Calculated properties

Compound	Space group	Case	Method	Remark	Effective mass of electrons [m_0]
ZnInGaSe₃Te	P1, #1	+2.4% strain along [100], no Poisson relaxation	PBEsol+D3(BJ)	-	0.13
K₂PuCl₆	P3̄m1, #164	-	DFT-PBEsol	doubtful: the gap is so narrow that the bands may be inverted	2.85